DFT results

| compound | case | functional | shortest bond from adsorbate O to surface Mo [Å] |
|---|---|---|---|
| butanal adsorbed on bare Mo(110) | 0.89 intact molecules per nm² | rev-vdW-DF2 | 2.10 |